compound & system & theory & remark & result \\
\hline
Si vacancy near the SiO$_2$/4H-SiC(1$\bar{1}$00) interface & 4H-SiC side of interface 1, depth 1.9 Å, site with 4 C neighbors & HSE & one site in one model; this method missed its lab check & transition level above valence band of 4H-SiC (-2/-3) 3.03 eV; transition level below conduction band of 4H-SiC (-2/-3) 0.11 eV; transition level above valence band of amorphous SiO2 (-2/-3) 5.18 eV; transition level below conduction band of amorphous SiO2 (-2/-3) 2.29 eV \\
Si vacancy near the Al$_2$O$_3$/4H-SiC(0001) interface & depth 5.9 Å in 4H-SiC from interface 1, Si-face (0001) 4H-SiC/Al$_2$O$_3$, 4-fold C-coordinated site & HISS & one site in one model; the defect moves or rebonds away from this site; the same calculation in HSE06 missed its lab check & transition level above valence band of 4H-SiC (+2/+1) 1.56 eV; transition level above valence band of 4H-SiC (+1/0) 2.41 eV; transition level above valence band of 4H-SiC (0/-1) 1.99 eV \\